Computed values

Compound & Case & Theory & Remark & Result \\
\hline
CH₃CH(CH₃)NH₂(ads) on NiSi(111) with Ni/Si termination & - & rev-vdW-DF2 & this method missed its lab check & ΔE_ads (negative for stable adsorption) -1.57 eV; ΔE_f (vs. CH₄(g), NH₃(g), H₂(g)) 0.51 eV \\
Al(acac)3 adsorbed on α-cristobalite SiO2(101) with 4.9 single silanols per nm² & coverage 0.61 per nm², intact & r²SCAN+rVV10 & this method missed its lab check & binding energy to the surface (negative if bound) -1.49 eV \\
HfCp2Cl2 adsorbed on hydroxylated monoclinic HfO2(-111), with 2.3 terminal OH and 2.3 bridging OH per nm² & coverage 0.76 per nm², intact & HSE06-D3//r²SCAN+rVV10 & not checked against measurements & binding energy to the surface (negative if bound) -1.96 eV \\
SiH₂Cl₂/Mo(111) adsorption system & - & RPBE//rev-vdW-DF2 & the same calculation in rev-vdW-DF2 missed its lab check; some starts fell apart, so it may be short-lived & ΔE_ads (negative for stable adsorption) -1.14 eV; ΔE_f (vs. HCl(g), SiH₄(g), H₂(g)) -2.57 eV \\
SiI₄ adsorbed on Cl-terminated Si(100)-(2×1) with one Cl per dimer atom & coverage 0.85 per nm², intact & r²SCAN+rVV10 & not checked against measurements & binding energy to the surface (negative if bound) -0.42 eV \\
NH₃ adsorbed on amorphous Al₂O₃ with 7.2 F per nm² & coverage 0.90 per nm², intact & ωB97M-V//r²SCAN+rVV10 & not checked against measurements; one small patch, and a learned potential made the glass; the surface is metastable, as it has a lower form; a bond of the surface opens & binding energy to the surface (negative if bound) -1.72 eV \\
CH₃CCH/Ru(10-11) adsorption system & - & r²SCAN+rVV10//rev-vdW-DF2 & the same calculation in rev-vdW-DF2 missed its lab check & ΔE_ads (negative for stable adsorption) -3.63 eV; reaction energy of formation from gaseous CH₄ and gaseous H₂ 1.68 eV \\
PH₃ adsorbed on hydroxylated rutile SnO₂(110), with 4.7 terminal OH and 4.7 bridging OH per nm² & coverage 0.78 per nm², intact & rev-vdW-DF2//r²SCAN+rVV10 & not checked against measurements; depends on the slab's thickness & binding energy to the surface (negative if bound) -0.29 eV \\
SiH₄/Ge(100) adsorption system, bare p(2×2) substrate with buckled dimers & coverage 0.78 per nm², intact & RPA@PBEsol//r²SCAN+rVV10 & not checked against measurements & binding energy to the surface (negative if bound) -0.21 eV \\